Simulation summary

Cd2SeS (space group Pmc21) by hybrid DFT (HSE06) → energy of formation -0.76 eV/atom
tetragonal SrLa2MnS5 (space group No. 140) by DFT (r2SCAN) → energy of formation -2.15 eV/atom
Pa2RhSb4 (space group P-4m2) by r²SCAN+rVV10 → energy of formation -0.72 eV/atom
Hf2TeS3 (space group P3m1) by DFT (r2SCAN) → energy of formation -1.57 eV/atom
BiPdO3 (space group Cmcm) by r²SCAN+rVV10 → energy of formation -0.89 eV/atom
orthorhombic La2CdAl3 (space group No. 25) by DFT (PBEsol) → energy of formation -0.42 eV/atom
orthorhombic GeV2O6 (space group No. 58) by DFT (r2SCAN) → energy of formation -2.35 eV/atom
TlSr2YCu2O7 (space group P4/mmm) by DFT (r2SCAN) → energy of formation -2.10 eV/atom
rhombohedral Li17Sn2Ge (space group No. 166) by DFT (r2SCAN) → energy of formation -0.26 eV/atom
tetragonal SrCN2 (space group No. 140) by hybrid DFT (HSE06) → energy of formation -0.80 eV/atom; vs experiment: SrCN2 (phase not stated): formation enthalpy = -72.5 kcal/mol (298 K)
chalcopyrite AgInSe2 (space group I-42d) by DFT (PBE) → energy of formation -0.42 eV/atom; vs experiment: formation enthalpy = -241.8 kJ/mol
rhombohedral Gd2C (space group No. 166) by r²SCAN+rVV10 → energy of formation -0.35 eV/atom